r2SCAN+D4 gives a (110)-oriented surface of cubic BaF₆Si (space group Fm3̄m, cubic) (6.0 Å thick film) a surface energy of 0.5 J/m^2.